DFT results

With EV93, we obtain for ZnIn2O4 (Imma) (on the lattice of ZnGa2O4) a computed direct gap Eg,dir of 1.342 eV. With HSE06, we obtain for monoclinic Sn2STe (Cm) a computed band gap of 0.46 eV. Calculations on tetragonal Y2TiRh3 (P4/mmm) with PET-OMat-S (machine-learned potential) (remark: without LO-TO splitting) yield an ω_max(Γ) of 264 cm⁻¹. With HISS, we obtain for tetragonal PdAg3Zn4 (P4/mmm) (remark: without LO-TO splitting) an ω_max(Γ) of 180 cm⁻¹.